| crystal | symmetry | case | theory | remark | E_form [eV/atom] |
|---|---|---|---|---|---|
| SnC6Si | I-4 | - | vdW-DF3-opt1 | doubtful: it includes the strain energy of another functional's geometry | 0.7 |
| Y2Sc3GaN6 | C2/m | - | vdW-DF-cx | doubtful: it includes the strain energy of another functional's geometry | -1.9 |
| ordered Mn3Si0.75Ge0.25 | Pm-3m | - | AM05 | doubtful: it includes the strain energy of another functional's geometry | -0.3 |
| Cr2CoB2 | P4/mbm | - | DFT (PBEsol) | - | -0.5 |
| Sc2Zr2Se3S3 | Pm | - | r2SCAN meta-GGA | - | -1.9 |
| YLuSc2Ta4O16 | C2 | - | DFT (PBEsol) | - | -3.3 |
| Mn5Rh | P-62m | - | r2SCAN meta-GGA | doubtful: it includes the strain energy of another functional's geometry | 0.4 |
| K2LiSb | Cmcm | - | HSE06 hybrid DFT | - | -0.5 |
| Ag2ClF2 | Fddd | - | r2SCAN meta-GGA | - | -1.0 |
| Sr2B4SnPbS12 | P-1 | - | r2SCAN meta-GGA | doubtful: it includes the strain energy of another functional's geometry | -0.8 |
| ordered Al0.375In0.125Ga0.5P0.75Sb0.25 | Pm | - | DFT (PBEsol) | - | -0.3 |
| VPtSSe3 | Cm | sheet, 1 layer | rVV10 | - | -0.4 |
| SrCaAuN | Cmcm | - | r2SCAN meta-GGA | - | -0.9 |
| Zr2VN2 | C2/m | - | MS-PBEl | doubtful: it includes the strain energy of another functional's geometry | -1.3 |
| LaFeSi3 | I4mm | - | DFT-LDA | doubtful: it includes the strain energy of another functional's geometry | -0.7 |
| ScVO3 | R-3 | - | DFT-LDA | doubtful: it includes the strain energy of another functional's geometry | -3.2 |
| Zn3CdHg2O6 | Cm | - | BEEF-vdW | - | -0.9 |
| Co3PdNi3 | I4mm | - | DFT (PBEsol) | - | 0.0 |
| Sc2LiGa2 | P4/mbm | - | GAM | doubtful: it relaxed to a cell whose proportions differ from the given one's by over 8% | -0.3 |
| ordered Ag2HfS2Te0.5Se0.5 | Cm | - | HSE06 hybrid DFT | - | -0.8 |
| BeHg2Te3 | Cmc21 | - | GAM | doubtful: it includes the strain energy of another functional's geometry | 0.1 |
| LuCo2Ge2 | I4/mmm | - | MS-B86bl | doubtful: it includes the strain energy of another functional's geometry | -0.6 |
| NbOBrI2 | C2 | - | r2SCAN+rVV10 | - | -1.6 |
| ordered TlBr0.8I0.2 | C2/m | - | MACE-MPA-0 (machine-learned potential) | - | -1.0 |